Within r2SCAN+rVV10, lanthanum copper oxysulfide (001) [P4/nmm] on molybdenum diselenide (0001) [P63/mmc] is found to have an ideal work of separation of 0.709 J/m², a smallest cross-interface atomic separation of 2.36 Å and an interface dipole (ID) of 0.137 eV.
Within r2SCAN, the (111) surface of ZrCuSi2 (P4/nmm) is found to have a work function φ of 4.40 eV.
the 2D heterostructure MoSi2N4/gallium germanium telluride was studied in r2SCAN+rVV10 with HSE06 band edges (remark: this method failed a lab check: barrier for holes), where its VBO (GaGeTe − MoSi2N4) equals 0.715 eV.
Within r2SCAN+rVV10 with HSE06 band edges, a silicon (110) [Fd-3m]/strontium cyanamide (01-12) [R-3m] heterostructure, coincidence cell 2 is found to have a VBO (Si − SrCN2) of 3.00 eV and a CBO (Si − SrCN2) of -0.296 eV.
a nickel monoaluminide (110) coating on N-terminated tungsten carbide-type tantalum nitride (10−12) was studied in r2SCAN+rVV10, where its ideal work of separation equals 2.05 J/m², its min(W_sep, 2γ_metal) equals 2.05 J/m², its contact angle (CA) equals 88.4 ° and its interface spacing equals 1.35 Å.
a strontium fluoride (110) [Fm-3m]/zirconia (110) [Pca21] heterostructure was studied in r2SCAN+rVV10 with HSE06 band edges, where its VBO (SrF2 − ZrO2) equals -2.83 eV and its CBO (SrF2 − ZrO2) equals 0.744 eV.
a calcium carbonate (10-14) [R-3c]/CaMgC2O6 (10-14) [R-3] heterostructure was studied in r2SCAN+rVV10 with HSE06 band edges, where its VBO (CaCO3 − CaMgC2O6) equals 0.203 eV and its CBO (CaCO3 − CaMgC2O6) equals 0.138 eV.
Within r2SCAN, CaLa5Te8 (No. 82) is found to have a magnetization M of 0.00 Bohr magnetons per atom.
an iron (110) coating on lithium oxide (111) was studied in r2SCAN+rVV10 (remark: this method failed a lab check: a work of adhesion's change between two substrates), where its ideal work of separation equals 0.850 J/m², its min(W_sep, 2γ_metal) equals 0.846 J/m² and its contact angle (CA) equals 135 °.
Zn2InSbO6 (No. 146) was studied in HSE06, where its calculated smallest direct band-gap energy Eg,dir equals 3.09 eV.
Within r2SCAN+rVV10 with HSE06 band edges, R-3m LiCoO2(10-14) on Fd-3m Si(110), fit 2 is found to have a VBO (LiCoO2 − Si) of -2.11 eV and a CBO (LiCoO2 − Si) of 1.02 eV.
Within HSE06 with spin-orbit coupling where it matters, at 300 K, In3AlN4 (Cm) is found to have a m*_DOS,e (HSE06) of 0.14 m₀.